First-principles data

amorphous InGaZnO4 (cooled at 3 K/ps), In atom (neighbours O at 2.14, 2.18, 2.19, 2.23, 2.24 and 2.35 Å; nearest metal Ga at 2.96 Å; 4.55 Å from the defect) at interstitial H (charge 0; as H on metal; nearest metals Zn at 1.8 Å, Zn at 1.9 Å, In at 2.5 Å, Ga at 2.8 Å and Zn at 3.4 Å)
functional: HSE06 on r²SCAN geometries
remark: a learned potential made the glass; the structure isn't a minimum in HSE06; this form is never the stable one in HSE06
site-projected s spin magnetisation (PAW sphere): -0.001 electrons
p-orbital spin population in the atom's PAW sphere: 0.000 electrons
spin-up minus spin-down d occupation in the atom's PAW sphere: 0.001 electrons

amorphous gallium zinc oxide with an atomic Ga:Zn ratio of 2:1, Ga atom (neighbours O at 1.81, 1.84, 1.86 and 1.86 Å; nearest metal Zn at 3.12 Å; 4.67 Å from the defect) at an O vacancy (charge +1; the missing O was bonded to 2 Ga and 1 Zn; nearest metals Zn at 1.6 Å, Ga at 1.7 Å, Ga at 3.1 Å, Ga at 3.3 Å and Ga at 3.3 Å)
functional: r2SCAN meta-GGA
remark: a learned potential made the glass; this form is never the stable one in HSE06
site-projected s spin magnetisation (PAW sphere): 0.002 electrons
p-orbital spin population in the atom's PAW sphere: 0.002 electrons
spin-up minus spin-down d occupation in the atom's PAW sphere: 0.001 electrons

In-Ga-Zn oxide (amorphous, 3:2:1 metal atomic ratio), O atom (neighbours Ga at 1.83 Å (which has 3 O), Zn at 1.98 Å (4 O), In at 2.17 Å (6 O); 3.24 Å from the defect) at an O vacancy (charge +1; the missing O was bonded to 2 In and 2 Ga; nearest metals Ga at 1.8 Å, Ga at 1.9 Å, In at 2.2 Å, In at 2.4 Å and Ga at 3.5 Å)
functional: HSE06 on r²SCAN geometries
remark: a learned potential made the glass; this form is never the stable one in HSE06
site-projected s spin magnetisation (PAW sphere): 0.004 electrons
p-orbital spin population in the atom's PAW sphere: 0.061 electrons

amorphous Ga-Zn oxide (Ga:Zn = 5:1), Ga atom (neighbours O at 1.90, 1.91, 1.93, 1.95 and 1.96 Å; nearest metal Ga at 2.89 Å; 4.76 Å from the defect) at an O vacancy holding one H (charge 0; as H on metal; the missing O was bonded to 2 Ga and 1 Zn; nearest metals Ga at 1.9 Å, Ga at 2.0 Å, Zn at 2.3 Å, Ga at 3.2 Å and Ga at 3.3 Å)
functional: r2SCAN meta-GGA
remark: a learned potential made the glass; it may ionize in a larger cell; this form is never the stable one in HSE06
site-projected s spin magnetisation (PAW sphere): 0.003 electrons
p-orbital spin population in the atom's PAW sphere: 0.000 electrons
spin-up minus spin-down d occupation in the atom's PAW sphere: 0.000 electrons

amorphous indium gallium oxide with an atomic In:Ga ratio of 1:1, O atom (neighbours Ga at 1.86 Å (which has 3 O), In at 2.21 Å (6 O), In at 2.21 Å (6 O), In at 2.40 Å (6 O); 3.1 Å from the defect) at an O vacancy (charge +1; the missing O was bonded to 1 In and 2 Ga; nearest metals Ga at 1.7 Å, In at 1.9 Å, Ga at 2.5 Å, Ga at 3.3 Å and In at 3.4 Å)
functional: HSE06 on r²SCAN geometries
remark: a learned potential made the glass; this form is never the stable one in HSE06
site-projected s spin magnetisation (PAW sphere): 0.003 electrons
p-orbital spin population in the atom's PAW sphere: 0.033 electrons

amorphous indium gallium oxide with an atomic In:Ga ratio of 1:2, In atom (neighbours O at 2.08, 2.10, 2.11, 2.14 and 2.25 Å; nearest metal Ga at 2.98 Å; 4.78 Å from the defect) at an O vacancy holding two H (charge +1; as H2; the missing O was bonded to 4 Ga; nearest metals Ga at 1.9 Å, Ga at 2.2 Å, Ga at 2.3 Å, Ga at 2.3 Å and Ga at 3.3 Å)
functional: r2SCAN meta-GGA
remark: a learned potential made the glass; this form is never the stable one in HSE06
site-projected s spin magnetisation (PAW sphere): 0.004 electrons
p-orbital spin population in the atom's PAW sphere: 0.002 electrons
spin-up minus spin-down d occupation in the atom's PAW sphere: 0.001 electrons

In-Ga-Zn oxide (amorphous, 1:1:2 metal atomic ratio), H atom (neighbours Zn at 1.69 Å (which has 3 O), Zn at 1.75 Å (4 O); nearest O at 2.53 and 2.77 Å) at an O vacancy holding two H (charge +1; as two H on metals; the missing O was bonded to 1 In and 3 Zn; nearest metals Zn at 1.8 Å, Zn at 2.1 Å, In at 2.1 Å, Zn at 2.6 Å and Zn at 3.5 Å)
functional: r2SCAN meta-GGA
remark: a learned potential made the glass; this form is never the stable one in HSE06
site-projected s spin magnetisation (PAW sphere): 0.094 electrons

amorphous indium gallium oxide with an atomic In:Ga ratio of 3:1, In atom (neighbours O at 2.13, 2.15, 2.16, 2.16, 2.17 and 2.60 Å; nearest metal Ga at 2.97 Å; 4.24 Å from the defect) at an O vacancy (charge +1; the missing O was bonded to 2 In and 1 Ga; nearest metals Ga at 1.8 Å, In at 2.1 Å, In at 2.7 Å, In at 2.9 Å and In at 3.7 Å)
functional: LAK on r²SCAN geometries
remark: a learned potential made the glass; this form is never the stable one in HSE06
site-projected s spin magnetisation (PAW sphere): 0.002 electrons
p-orbital spin population in the atom's PAW sphere: 0.000 electrons
spin-up minus spin-down d occupation in the atom's PAW sphere: 0.001 electrons

amorphous Ga-Zn oxide (Ga:Zn = 1:2), O atom (neighbours Zn at 1.91 Å (which has 4 O), Zn at 2.01 Å (3 O), Zn at 2.05 Å (4 O), Zn at 2.19 Å (4 O); 3.65 Å from the defect) at an O vacancy holding one H (charge 0; as H on metal; the missing O was bonded to 2 Ga and 2 Zn; nearest metals Ga at 1.8 Å, Zn at 2.6 Å, Zn at 2.8 Å, Zn at 3.3 Å and Ga at 3.4 Å)
functional: LAK on r²SCAN geometries
remark: a learned potential made the glass; this form is never the stable one in HSE06
site-projected s spin magnetisation (PAW sphere): 0.005 electrons
p-orbital spin population in the atom's PAW sphere: 0.071 electrons

amorphous indium zinc oxide with an atomic In:Zn ratio of 1:1, O atom (neighbours Zn at 1.96 Å (which has 4 O), Zn at 2.08 Å (4 O), In at 2.19 Å (6 O), In at 2.30 Å (4 O); 3.78 Å from the defect) at an O vacancy (charge +1; the missing O was bonded to 1 In and 2 Zn; nearest metals Zn at 1.8 Å, In at 2.0 Å, Zn at 2.3 Å, Zn at 3.4 Å and Zn at 3.5 Å)
functional: LAK on r²SCAN geometries
remark: a learned potential made the glass; this form is never the stable one in HSE06
site-projected s spin magnetisation (PAW sphere): 0.004 electrons
p-orbital spin population in the atom's PAW sphere: 0.052 electrons

amorphous indium zinc oxide with an atomic In:Zn ratio of 1:2, O atom (neighbours Zn at 1.90 Å (which has 4 O), Zn at 1.98 Å (3 O), Zn at 2.01 Å (4 O), In at 2.36 Å (6 O); 3.77 Å from the defect) at an O vacancy holding one H (charge 0; as H on metal; the missing O was bonded to 1 In and 3 Zn; nearest metals Zn at 2.0 Å, Zn at 2.2 Å, Zn at 2.3 Å, In at 2.4 Å and Zn at 2.7 Å)
functional: r2SCAN meta-GGA
remark: a learned potential made the glass; it may ionize in a larger cell; this form is never the stable one in HSE06
site-projected s spin magnetisation (PAW sphere): 0.006 electrons
p-orbital spin population in the atom's PAW sphere: 0.064 electrons

amorphous In-Ga-Zn oxide (In:Ga:Zn = 1:2:1), In atom (neighbours O at 2.11, 2.12, 2.16, 2.16 and 2.21 Å; nearest metal Zn at 3.12 Å; 3.65 Å from the defect) at an O vacancy holding one H (charge 0; as H on metal; the missing O was bonded to 3 In and 1 Ga; nearest metals Ga at 2.2 Å, In at 2.4 Å, In at 2.5 Å, In at 2.6 Å and Zn at 3.1 Å)
functional: HSE06 on r²SCAN geometries
remark: a learned potential made the glass; it may ionize in a larger cell; this form is never the stable one in HSE06
site-projected s spin magnetisation (PAW sphere): 0.002 electrons
p-orbital spin population in the atom's PAW sphere: 0.000 electrons
spin-up minus spin-down d occupation in the atom's PAW sphere: 0.000 electrons